When AlSb (space group F-43m) (-2.4% biaxial strain in the (001) plane) is calculated with HSE06, the lowest Γ-point phonon frequency excluding acoustic modes (imaginary reported as negative) is 327.4 cm-1.
We ran HSE06 on B2 NiMn (ε_[001] = +4.5%, uniaxial) and found that its lowest Γ-point phonon frequency excluding acoustic modes (imaginary reported as negative) is 246.8 cm-1.
We ran r2SCAN+D3(BJ) on rhombohedral TiSnPtS₆ (space group R3) (pressure: 4 GPa) and found that its lowest Γ-point phonon frequency excluding acoustic modes (imaginary reported as negative) is -59.95 cm-1.
We ran GGA-PBEsol on tetragonal Ir₂Rh₃Al₅ (space group P4/mmm) and found that its lowest Γ-point phonon frequency excluding acoustic modes (imaginary reported as negative) is 65.73 cm-1, its basal-plane ρe-ph at 300 K is 5.682 μΩ cm, its c-axis resistivity due to electron-phonon scattering at 300 K is 5.560 μΩ cm, its electron-phonon mass enhancement parameter λ is 0.131 and its mean free path of electrons at 300 K is 56.13 nm.
We ran r²SCAN on orthorhombic Sr₂Bi₂O₇ (space group Imma) (ε_biax = +1% in the (010) plane) and found that its lowest Γ-point phonon frequency excluding acoustic modes (imaginary reported as negative) is 53.78 cm-1.
We ran EAM (force field) on tetragonal Zr₈Pt₂AgAu (space group I4/mmm) (ε_biax = -2.4% in the (100) plane) and found that its lowest Γ-point phonon frequency excluding acoustic modes (imaginary reported as negative) is 43.74 cm-1.
We ran r²SCAN on NaCuInGaTe4 (space group I-4) (on the lattice of AgCuInGaTe4) and found that its lowest Γ-point phonon frequency excluding acoustic modes (imaginary reported as negative) is 27.24 cm-1.
When orthorhombic YCoIn₂ (space group Cmcm) is calculated with r²SCAN, the lowest Γ-point phonon frequency excluding acoustic modes (imaginary reported as negative) is 86.07 cm-1.